Computed values

At the HSE06 hybrid DFT level, a neutral P interstitial in InGa3Al2P6 (space group C2) (36-atom cell, from the pure elements) (remark: doubtful: it includes the strain energy of another functional's geometry) shows a formation energy of 3.32 eV.